{"formula": "bare W(110)", "case": "WF6 adsorbed on a full inhibitor layer of bis(dimethylamino)dimethylsilane (bound by SiMe2(NMe2)2 → SiC4H12N* + C2H6N*; 1.3 per nm²), 1.48 nm² cell", "xc": "rev-vdW-DF2//r²SCAN+rVV10", "remark": "not checked against measurements; the inhibitors move aside, over an unknown barrier", "adsorption energy for molecular (undissociated) adsorption, negative if favourable [eV]": -0.54}
{"formula": "bare Ru(0001) surface", "case": "tricarbonyl(trimethylenemethane)ruthenium adsorbed on a full inhibitor layer of butyltrihydroxysilane (bound by Si(nBu)(OH)3 → SiC4H11O3* + ½ H2; 5.1 per nm²), surface cell area 1.57 nm²", "xc": "optB88-vdW//r²SCAN+rVV10", "remark": "not checked against measurements", "adsorption energy for molecular (undissociated) adsorption, negative if favourable [eV]": -0.54}
{"formula": "β-Si3N4(0001) with 6.0 OH and 6.0 NH per nm²", "case": "(benzene)(1,3-cyclohexadiene)ruthenium adsorbed, 1.50 nm² cell", "xc": "HSE06-D3(BJ)//r²SCAN+rVV10", "remark": "not checked against measurements; the slab has a lower form", "adsorption energy for molecular (undissociated) adsorption, negative if favourable [eV]": -0.79}
{"formula": "bare TiN(100) surface", "case": "Co(CO)3(NO) adsorbed on a full inhibitor layer of aniline (bound by aniline → C6H6N* + ½ H2; 4.5 per nm²), surface cell area 1.78 nm²", "xc": "rev-vdW-DF2//r²SCAN+rVV10", "remark": "not checked against measurements", "adsorption energy for molecular (undissociated) adsorption, negative if favourable [eV]": -0.24}